{"formula": "an interstitial O2 molecule in amorphous InGaZnO4 (cooled at 270 K/ps)", "case": "mean over sites beside voids", "xc": "HISS + transition-state theory with r²SCAN prefactors", "remark": "a learned potential made the glass; not checked against measurements; it may sooner change its charge at most sites; a lower hop is often missed; one hop doesn't show how mobile it is", "log10 of the lowest-barrier hop's rate per second, charge 0, O2 moving to another site, at 100 °C": -10.4, "log10 of the lowest-barrier hop's rate per second, charge 0, O2 moving to another site, at 250 °C": -4.0, "log10 of the lowest-barrier hop's rate per second, charge 0, O2 moving to another site, at 400 °C": -0.5}
{"formula": "single F-for-O substitution in an amorphous oxide with cation composition In:Ga:Zn = 2:2:1", "case": "site mean", "xc": "HSE06 (relaxed in HSE06) + transition-state theory with r²SCAN prefactors", "remark": "a learned potential made the glass; not checked against measurements; a lower hop is often missed; one hop doesn't show how mobile it is", "log10 of the lowest-barrier F jump rate, s⁻¹, charge state +1, T = 100 °C": -9.2, "log10 of the lowest-barrier F jump rate, s⁻¹, charge state +1, T = 250 °C": -2.8, "log10 of the lowest-barrier F jump rate, s⁻¹, charge state +1, T = 400 °C": 0.8}
{"formula": "single Cl-for-O substitution in an amorphous oxide with cation composition In:Ga:Zn = 5:1:3", "case": "site mean", "xc": "r²SCAN + transition-state theory", "remark": "a learned potential made the glass; not checked against measurements; a lower hop is often missed; one hop doesn't show how mobile it is", "log10 of the lowest-barrier Cl jump rate, s⁻¹, charge state +1, T = 100 °C": -4.3, "log10 of the lowest-barrier Cl jump rate, s⁻¹, charge state +1, T = 250 °C": 0.6, "log10 of the lowest-barrier Cl jump rate, s⁻¹, charge state +1, T = 400 °C": 3.3}
{"formula": "interstitial F in amorphous Ga-Zn oxide (Ga:Zn = 1:5)", "case": "mean over sites", "xc": "r²SCAN + transition-state theory", "remark": "a learned potential made the glass; not checked against measurements; a lower hop is often missed; one hop doesn't show how mobile it is", "log10 of the lowest-barrier F jump rate, s⁻¹, charge state -1, T = 100 °C": 2.2, "log10 of the lowest-barrier F jump rate, s⁻¹, charge state -1, T = 250 °C": 5.2, "log10 of the lowest-barrier F jump rate, s⁻¹, charge state -1, T = 400 °C": 6.8}
{"formula": "(N2)_i in a-InGaO (In:Ga = 1:2)", "case": "averaged over sites lining the voids", "xc": "r²SCAN + transition-state theory", "remark": "a learned potential made the glass; not checked against measurements; a lower hop is often missed; one hop doesn't show how mobile it is", "log10 of the lowest-barrier hop's rate per second, charge 0, N2 moving to another site, at 100 °C": -9.8, "log10 of the lowest-barrier hop's rate per second, charge 0, N2 moving to another site, at 250 °C": -3.3, "log10 of the lowest-barrier hop's rate per second, charge 0, N2 moving to another site, at 400 °C": 0.3}
{"formula": "O-site vacancy in 5:1 In:Sb amorphous oxide (cation atomic ratio)", "case": "site mean", "xc": "HSE06 + transition-state theory with r²SCAN prefactors", "remark": "a learned potential made the glass; not checked against measurements", "lg(k/s⁻¹) of lowest-barrier vacancy hopping at 100 °C in charge state +2": 5.6, "lg(k/s⁻¹) of lowest-barrier vacancy hopping at 250 °C in charge state +2": 7.7, "lg(k/s⁻¹) of lowest-barrier vacancy hopping at 400 °C in charge state +2": 8.9}